Calculations on cleavage on the (100) plane of SrTiO3 (space group #221) (cubic perovskite structure, cut between atomic planes 1.95 Å apart, with Sr and O outermost on one side and Ti and O on the other) with r²SCAN+rVV10 on r²SCAN geometries (remark: not checked against measurements; in r2SCAN the structure is unstable, or nearly so, even before it's strained) yield a maximum traction under rigid separation (estimated at the r2SCAN peak-traction opening) of 22.4 GPa.

With r2SCAN, we obtain for cleavage on the (311) plane of MgAl2O4 (space group #227) (spinel structure, a cut that shares one atomic plane's atoms between the two sides, with O outermost on both sides) (remark: not checked against measurements; this cut was chosen for its relaxed work, and a flat one may break fewer bonds) an ideal cleavage strength (rigid separation) of 39.0 GPa and a separation δ at maximum traction of 0.51 Å.